DFT results

1. the reaction Rh(acac)(cod)* + O* → Rh(acac)* + cyclo[CH(O)CH2CH2CHCHCH2CH2CH]* on Rh(111) precovered with 5.1 O per nm², 1.57 nm² cell, acac: acetylacetonate, cod: 1,5-cyclooctadiene: RPBE//rev-vdW-DF2 (remark: the barrier may be far too high, as the path may not begin at the reactant's lowest pose; the path may rise further; only an estimate, as no saddle converged) activation energy Ea (reference: reactants adsorbed separately) 3.18 eV
2. reaction of adsorbed cyclo[C(CH3)CH(O)CHCCH] with adsorbed O to adsorbed cyclo[C(CH3)CCCHCH(O)] and OH on Ir(100): optB88-vdW//rev-vdW-DF2 (remark: the same calculation in rev-vdW-DF2 missed its lab check) activation energy Ea (reference: reactants adsorbed separately) 1.40 eV
3. Langmuir–Hinshelwood step Al(CH3)3* + MoF6* → Al(CH3)3F* + MoF5* on Mo(111): r2SCAN+rVV10//rev-vdW-DF2 (remark: the same calculation in rev-vdW-DF2 missed its lab check; the path may rise further; a lower minimum lies just before the saddle; only an estimate, as no saddle converged; further bonds break past the saddle) activation energy Ea (reference: reactants adsorbed separately) 0.14 eV